Computed values

PBEsol run on Ru2V3 (P4/mmm), (110)-plane biaxial strain: -1% finished: electronic DOS in a window of about ±0.2 eV centered on the Fermi energy = 1.083 states/eV per atom, mean in-plane stress (negative in compression) = -4.400 GPa